When CsBr (Pm-3m) is measured, the band gap is 7.3 eV.
Q: What does DFT-LDA give for NaCl-type cesium bromide?
A: The calculated energy gap is 4.24 eV.

Q: What does SOGGA give for PdPt3Se4 (No. 12)?
A: The E_f is -0.14 eV/atom.

Q: What does HSE06 hybrid DFT give for Ru5Ni (P-6m2)?
A: The calculated energy gap is 0.00 eV.

Task: estimate the CAM-B3LYP result for vacancy-ordered double perovskite cesium hexachlorogermanate (No. 225).
Answer: calculated energy gap 6.67 eV